First-principles data

RPA+rSE@PBEsol//r²SCAN+rVV10 gives acetic acid adsorbed on amorphous HfO2 with 6.7 F per nm² (coverage 0.84 per nm², intact) (remark: not checked against measurements; one small patch, and a learned potential made the glass; the surface is metastable, as it has a lower form; at best metastable, as a reacted form is lower in r2SCAN+rVV10; a bond of the surface opens) a ΔE_ads (negative means binding) of -1.53 eV.
HISS predicts that a Si dangling bond (backed by three Si, a model of the Pb1 centre) near the interface of SiO2 on Si(001) (0.6 Å into the Si from interface 2, total charge 0, reaction: Si• + H2 → Si-H + H) (remark: one path at one site in one model; the same calculation in HSE06 missed its lab check) has a barrier for the forward reaction of 1.02 eV.
ωB97M-V without VV10//ωB97X-D3(BJ) gives gaseous ZnMeEt (name: ethyl(methyl)zinc) a μ_tot of 0.13 D.
HSE06 gives the complex formed by a Si vacancy defect and a P dopant on a Si site in α-quartz silica (P3221, No. 154) (charge 0, spin 1/2, about C1 symmetry, nucleus: Si with 4 O at 1.60 to 1.62 Å, 3.59 Å from the atom with the most spin) (remark: the isotropic part lacks core polarization) a smallest-magnitude principal value of the ²⁹Si hyperfine tensor of 0.11 MHz, an intermediate-magnitude principal value of the ²⁹Si hyperfine tensor of 0.14 MHz and a ²⁹Si HF tensor principal value A_ii (largest in magnitude) of -0.76 MHz.
RPBE//rev-vdW-DF2 predicts that Al(C2H5)3Cl(a) → Al(C2H5)2Cl(a) + C2H5(a), CoAl(110), Al/Co termination (remark: this method puts whole depositions too far uphill) has a reaction energy E_rxn, non-interacting separate adsorbates of -1.04 eV.
transition-state theory on r²SCAN+rVV10 gives the reaction Mo(cht)(CO)3 → C10H7MoO3* + H* (by C-H scission, with the H going to the surface's N; Mo(cht)(CO)3 = tricarbonyl(cycloheptatriene)molybdenum) on bare TiN(100) (1.16 nm² cell, gas at 10 Pa) (remark: this method missed its lab check on sticking probabilities; the adsorbed molecule has a nearly broken bond; with estimated vibrations) a log10 of the prefactor of the reaction from the adsorbed state in s⁻¹ at 250 °C of 12.3 and a log10 k_fwd (k_fwd in s⁻¹, adsorbed reactant) at 250 °C of -3.9.
transition-state theory on HSE06-D3(BJ)//r²SCAN+rVV10 gives the reaction [C8H17O3P]H* + RuO4 → [C8H17O3P]ORuO2(OH)* at a full inhibitor layer of octylphosphonic acid (bound by OctPO3H2 + NH2* → PC8H18O3* + NH3; 4.3 per nm²) on NH2/NH-terminated amorphous Si3N4 (4.3 NH2/nm², 4.3 NH/nm²) (surface cell area 1.16 nm², p = 10 Pa) (remark: not checked against measurements; its edge-sharing tetrahedra may be unusually reactive; its electronic state is in doubt; one patch of a glass that a learned potential made; the slab has a lower form; with estimated vibrations) a log10 of the net turnover frequency in s⁻¹ at 150 °C, neglecting competing reactions of -4.5, a log10 of the net turnover frequency in s⁻¹ at 250 °C, neglecting competing reactions of -3.5 and a log10 of the net turnover frequency in s⁻¹ at 350 °C, neglecting competing reactions of -2.8.
LAK on r²SCAN geometries predicts that an O atom (bonded to 3 Ga; 3.30 Å from the defect) at interstitial H (charge +1; as a hydroxyl; nearest metals Ga at 2.5 Å, Ga at 2.6 Å, Ga at 2.6 Å, Ga at 3.2 Å and Ga at 3.3 Å) in amorphous form of Ga2O3 (remark: such values missed their lab check; a learned potential made the glass) has a nuclear quadrupole coupling constant C_Q of ¹⁷O of 3.06 MHz.
LDA predicts that Lu-doped wurtzite GaN with Lu on 8.33% of cation sites (film orientation (0001), +1% biaxial strain, Ga44Lu4N48 simulation cell, one quasi-random structure) (remark: not checked against measurements) has an ε_11^S (static, ⊥ c) of 10.29 and a κ_33 (static, fixed strain) of 11.56.
HSE06 predicts that an O vacancy with added H near the Al2O3/Si(001) interface (0.2 Å into the amorphous Al2O3 from interface 1, the upper (001) face of Si against Al2O3) (remark: one site in one model; a metastable level; its depth differs with its charge; this method missed its lab check) has a (0/-1) charge transition level above the Si VBM of 0.67 eV.
r²SCAN+rVV10 gives the reaction Si-H* + MoO2Cl2 → Si-Cl* + MoHO2Cl on dimerized Si(100)-(2×1) surface saturated with one H atom per dimer atom (1.18 nm² supercell) (remark: not checked against measurements) a ΔE, separated reactants → adsorbed products of 0.08 eV, a reaction energy between isolated reactants and isolated products of 0.55 eV and a by-product desorption energy of 0.48 eV.
r²SCAN+rVV10 gives Y-doped wurtzite GaN with Y on 8.33% of cation sites ((0001) film, -1% epitaxial strain, one Ga44Y4N48 SQS supercell, single-domain state) (remark: this method missed its lab check) a d33,f along the film normal of 2.74 pm/V.
rev-vdW-DF2 gives the reaction Ru(cymene)* → Ru* + cymene* on Ru(10-11) (cymene: p-cymene) (remark: this method missed its lab check; the path may rise further; only an estimate, as no saddle converged) a forward activation barrier from the adsorbed reactant of 1.16 eV.
ωB97M-V//ωB97X-D3(BJ) gives the gas-phase dissociation SiEtF3⁺ → SiF3 + C2H5⁺ (remark: not checked against measurements) a dissociation energy D_0 of 1.43 eV.
r²SCAN predicts that Co in place of Si at the CoSi(001) (B20) / TiN(111) (Ti-terminated) coincidence interface (interface area per antisite atom 1.15 nm², commensurate at 6:15 surface cells, 0° twist, TiN strains 1.5% / -2.4%) (remark: not checked against measurements; an idealized interface, with no sites tried inside the TiN; the host has moments that may be an artifact; the interface was relaxed in a higher electronic state; the conductor would break within itself first) has a free-surface segregation energy from a substitutional site in bulk CoSi (negative if bound) (antisite atom on the TiN fracture surface) of 1.11 eV.
ωB97M-V//ωB97X-D3(BJ) predicts that gaseous ReS (name: rhenium monosulfide) (remark: not checked against measurements; a ground state's spin is unsure) has an ionization energy without geometry relaxation of 8.03 eV and an AIE of 7.98 eV.
r²SCAN gives the fcc Ir/Os2Al3-type Ru2Al3 interface with (111)/(110) orientation (bottom-to-top order, 15:3 surface-cell match, maximum strain 2.1%, 25° twist between close-packed rows of successive crystals) (remark: an idealized interface) a net charge per unit area of the bottom Ir from Bader analysis of -6.2 e/nm² and a net Bader charge per area of the upper Ru2Al3 of 6.2 e/nm².
transition-state theory with Eckart tunneling on PW6B95-D3(BJ)//ωB97X-D3(BJ) predicts that the bimolecular gas-phase exchange RuF5 + AlH3 → RuHF4 + AlH2F (remark: not checked against measurements; part of the path wasn't followed, so the barrier may be higher; overstated, as the saddle lies below the reactants; the pair may be trapped as a complex) has a log₁₀ of the second-order rate constant (cm³ molecule⁻¹ s⁻¹) in the infinite-pressure limit at 100 °C of -9.4, a log₁₀ of the second-order rate constant (cm³ molecule⁻¹ s⁻¹) in the infinite-pressure limit at 200 °C of -9.4, a log₁₀ of the second-order rate constant (cm³ molecule⁻¹ s⁻¹) in the infinite-pressure limit at 300 °C of -9.6 and a log₁₀ of the second-order rate constant (cm³ molecule⁻¹ s⁻¹) in the infinite-pressure limit at 400 °C of -9.8.
LAK on r²SCAN geometries predicts that a Zn atom (neighbours O at 1.94, 1.97, 1.97 and 2.15 Å; nearest metal Ga at 2.73 Å; 2.83 Å from the defect) at an O vacancy (charge +1; the missing O was bonded to 1 In, 1 Ga and 2 Zn; nearest metals Zn at 1.8 Å, Zn at 1.9 Å, Ga at 2.3 Å, In at 2.5 Å and Zn at 2.8 Å) in amorphous In-Ga-Zn oxide (In:Ga:Zn = 1:3:6) (remark: a learned potential made the glass; this form is never the stable one in HSE06) has a s-projected atomic spin population (PAW sphere) of -0.002 electrons, an α minus β p-electron population in the atom's PAW sphere of 0.000 electrons and a d-projected spin population within the atomic PAW sphere of 0.007 electrons.
r²SCAN-D4//ωB97X-D3(BJ) predicts that the formation of AlCl2 and SiCl4 from AlCl3 and SiCl3 via gas-phase abstraction has an enthalpy of reaction at 298 K of 30.8 kJ mol⁻¹.
PBEsol on r²SCAN geometries predicts that interstitial Ru in amorphous Nb2O5 (energetically preferred site of each cell, arithmetic mean over cells) (remark: not checked against measurements; a learned potential made the glass; charge or spin leaves the guest in some cells) has a (2+/+) level relative to the valence band maximum of 2.05 eV.
optB88-vdW//rev-vdW-DF2 predicts that (CH3)3CN* on the N-terminated ε-TaN(10-11) surface (remark: the same calculation in rev-vdW-DF2 missed its lab check) has a formation energy w.r.t. CH4(g) + NH3(g) + H2(g) of 0.38 eV.
BEEF-vdW on rescaled rev-vdW-DF2 geometries predicts that Hf in place of one Al atom 2.3 Å below the Al-terminated θ-CuAl2(001) surface (remark: the same calculation in rev-vdW-DF2 missed its lab check on pure metals) has an E_sub (Hf replacing Al, solid Hf and Al as references) of -0.18 eV and an E_seg (vs. equivalent site 4.7 Å deep, negative when this site is preferred) of 0.18 eV.
RPBE//rev-vdW-DF2 predicts that *CH3CH(CH3)N → *CH3C(CH3)N + *H on the Al/Ni-terminated NiAl(110) facet (remark: not checked against measurements) has a reaction energy E_rxn, non-interacting separate adsorbates of 0.43 eV.
HSE06 on r²SCAN geometries gives an O atom (bonded to 2 In and 1 Ga; 2.78 Å from the defect) at an O vacancy (charge 0; the missing O was bonded to 4 In; nearest metals In at 1.9 Å, In at 2.1 Å, In at 2.2 Å, Ga at 3.3 Å and In at 3.6 Å) in amorphous oxide of In and Ga in the atomic ratio 1:2 (remark: such values missed their lab check; a learned potential made the glass) a nuclear quadrupole coupling constant C_Q of ¹⁷O of 5.85 MHz.
r²SCAN with HSE06 band edges predicts that a Rh dopant on a Zn site in B4 zinc oxide (remark: less sure for a partly filled d or f shell; a charge may not be stable; an unsure finite-size correction; the host's gap may be too narrow) has a (3+/2+) level relative to the valence band maximum of 0.26 eV and a (3+/2+) level's depth below the conduction band minimum of 2.28 eV.
r²SCAN ΔSCF gives a Zn atom (neighbours O at 1.88, 1.95 and 1.97 Å; H at 1.68 Å; nearest metal Zn at 2.88 Å; 1.68 Å from the defect) at an O vacancy holding one H (charge -1; as H on metal; the missing O was bonded to 3 In; nearest metals In at 1.8 Å, In at 2.0 Å, In at 2.5 Å, Zn at 2.6 Å and In at 3.6 Å) in In-Ga-Zn oxide (amorphous, 3:1:1 metal atomic ratio) (remark: not checked against measurements; a learned potential made the glass; metals trap two of the electrons, and in HSE06 such forms are almost never as stable as charge +1; without the cell's charged background, about 0.2 eV higher per unit of positive charge) a Zn 2p core-level binding energy shift relative to the Zn average in the defect-free film of -0.33 eV.
PBEsol ΔSCF on r²SCAN+rVV10 geometries gives a C atom (in C2H5S; bonded to 2 H, C and S) of the adsorbed product of the step OH* + EtSH → SEt* + H2O on hydroxylated (111) surface of bixbyite-type Y2O3 with a bridging OH coverage of 3.1 nm⁻² (areal coverage of 0.52 per square nanometer) (remark: its lab check passed, but had no case like this; the product may have lower forms) a C 1s core-electron binding energy (CEBE) from the adsorbate-free substrate's vacuum level on a scale anchored to one measured line of 289.66 eV.
r²SCAN+rVV10 gives the reaction Si-O + NH3 → Si-NH2 + H-O of one molecule with one Si-O bond in amorphous SiO2 containing one OH for every six silicon atoms (simulated as Si36O75H6) (one bond chosen as representative, 1.61 Å long, coordination 4 O at the attacked Si and 2 Si at the leaving O, angle at that O 134°) (remark: this method missed its lab check on reaction energies; the glass is a bond-switching model) a ΔG of reaction at 25 °C, 1 bar per gas of 1.55 eV, a ΔG of reaction at 400 °C, 1 bar per gas of 2.14 eV and a ΔG of reaction at 900 °C, 1 bar per gas of 2.86 eV.
transition-state theory on rev-vdW-DF2//r²SCAN+rVV10 (no better than guessing on published processes) gives the initial uptake of MoCl5 after the inhibitor pinacolborane (100 Pa; a full layer wherever it stays) on adsorbate-free Mo(110) against non-crystalline Si3N4 with 4.3 NH2 and 4.3 NH per square nanometre (P_prec = 10 Pa) (remark: this method missed its lab check on sticking probabilities; first steps on ideal surfaces, not a film's selectivity; one patch of a glass that a learned potential made; the limits are for a further step that takes 1 s or no time; the slab has a lower form; this approach missed its lab check on selectivity; uptake on Mo(110) is rough; uptake on Si3N4 is rough) a lower bound on the base-10 logarithm of the uptake rate on Mo(110) relative to Si3N4 at 250 °C of 1.8, a lower bound on the base-10 logarithm of the uptake rate on Mo(110) relative to Si3N4 at 550 °C of -1.5, an upper limit of log10 of the uptake rate on Mo(110) over that on Si3N4 at 250 °C of 7.4 and an upper limit of log10 of the uptake rate on Mo(110) over that on Si3N4 at 550 °C of 1.2.
RPBE//r²SCAN+rVV10 predicts that WCl5 adsorbed on clean (0001) surface of cobalt (0.84 nm² supercell) (remark: not checked against measurements; its electronic state is in doubt) has an energy change on adsorption of the intact molecule (negative if bound) of -1.55 eV.
HSE06 ΔSCF on r²SCAN geometries gives a Ga atom (with a share of the trapped electrons; neighbours O at 1.87 and 2.03 Å; nearest metal Zn at 2.53 Å; 3.81 Å from the defect) at interstitial H (charge -1; as a hydroxyl; nearest metals Ga at 2.2 Å, Zn at 2.4 Å, In at 2.7 Å, Ga at 2.8 Å and Zn at 2.9 Å) in a-InGaZnO4 at a low density of 5.53 g/cm³ (remark: not checked against measurements; a learned potential made the glass; metals trap two of the electrons, and in HSE06 such forms are almost never as stable as charge +1; includes a lasting rearrangement of the glass; without the cell's charged background, about 0.2 eV higher per unit of positive charge) a Ga 2p core-level binding energy shift relative to the Ga average in the defect-free film of 0.33 eV.